DFT results

| Compound | Symmetry | Case | Functional | Remark | Result |
|---|---|---|---|---|---|
| Hf2ZrNi3Ga3 | Amm2 | - | PET-OMat-S (machine-learned potential) | - | polycrystalline transverse sound velocity 2.514 km s⁻¹; Debye characteristic temperature from elastic data 335.2 K |
| MoAl<sub>4</sub> | I4/m, no. 87 | (100) face, 6.5 Å thick film | LDA | - | density of states within about 0.2 eV of the Fermi energy 0.590 states/eV per atom |
| Sc3Rh2 | P-3m1 | (0001) surface, 11.0 Å film | r2SCAN+rVV10 | - | work function Φ 2.9 eV |
| Ga<sub>6</sub>N<sub>3</sub>P<sub>2</sub>As | Pm, no. 6 | neutral vacancy on the nitrogen sublattice (site 1 of 3), simulation box of 24 atoms | r2SCAN | - | density of states within about 0.4 eV of the Fermi energy 0.111 states/eV per atom |
| Sc6PtSe2 | P-62m | - | SevenNet-0 (machine-learned potential) | - | formation enthalpy -1.1 eV/atom |
| TaVB<sub>2</sub> | Pm, no. 6 | - | TPSS | - | density of states within about 0.4 eV of the Fermi energy 0.282 states/eV per atom |
| Pt2Si | I4/mmm | Mn substituting for Pt, 1 in 16 | MS-PBEl | doubtful: it includes the strain energy of another functional's geometry | ΔE<sub>sub</sub> 0.9 eV |
| Fe<sub>2</sub>Pd<sub>5</sub> | C2/c, no. 15 | (001) face, 7.0 Å thick film | HISS | - | work function Φ 4.6 eV |
| stannite Cu2HgSiTe4 | I-42m | (100) surface, 12.2 Å film | HSE06 | - | calculated electronic band gap 0.4 eV |
| RuIr<sub>3</sub> | R-3m, no. 166 | (11-20) face, 12.1 Å thick film | r2SCAN | - | specific surface energy 3.1 J m-2 |
| ScRu<sub>2</sub>CoGa<sub>4</sub> | R-3m, no. 166 | (11-20) face, 4.2 Å thick film | HSE06 | doubtful: it includes the strain energy of another functional's geometry | specific surface energy 1.1 J m-2 |
| Ti<sub>2</sub>Pt<sub>9</sub>Pd | P4/mmm, no. 123 | substitutional copper on the platinum site (site 3 of 4), substituted fraction x = 1/18 | SG4 | - | density of states within about 0.4 eV of the Fermi energy 0.710 states/eV per atom |